We ran hybrid DFT (HSE06) on Al on Si's site next to Zn on Si's site in diamond cubic Si (space group Fd-3m) (charge 0, spin 1/2, about Cs symmetry, nucleus: Si with 4 Si at 2.35 to 2.36 Å, 2.35 Å from the atom with the most spin, mean of 2 alike) (remark: the cell is far too small for this state; the isotropic part lacks core polarization) and found that its principal ²⁹Si hyperfine value (smallest in size) is 3.54 MHz, its principal ²⁹Si hyperfine value (middle in size) is 4.20 MHz and its principal ²⁹Si hyperfine value (largest in size) is -8.22 MHz.

We ran hybrid DFT (HSE06) on a P substitutional on O in low quartz (SiO2) (charge +1, spin 1, about C1 symmetry, nucleus: Si with 3 O at 1.58 to 1.60 Å and 1 P at 2.21 Å, 2.21 Å from the atom with the most spin) (remark: the ground state is unsure; the isotropic part lacks core polarization) and found that its principal ²⁹Si hyperfine value (smallest in size) is -3.14 MHz, its principal ²⁹Si hyperfine value (middle in size) is -3.48 MHz and its principal ²⁹Si hyperfine value (largest in size) is -9.26 MHz.

When a pair made of a C vacancy defect and a Si vacancy defect in beta-SiC (3C polytype, charge +1, spin 3/2, about C3v symmetry, nucleus: Si with 4 C at 1.85 to 1.89 Å, 1.85 Å from the atom with the most spin, mean of 3 alike) is calculated with hybrid DFT (HSE06) (remark: a state with opposed spins is lower; not HSE06's ground state; the isotropic part lacks core polarization), the principal ²⁹Si hyperfine value (smallest in size) is 10.9 MHz, the principal ²⁹Si hyperfine value (middle in size) is 10.9 MHz and the principal ²⁹Si hyperfine value (largest in size) is 11.2 MHz.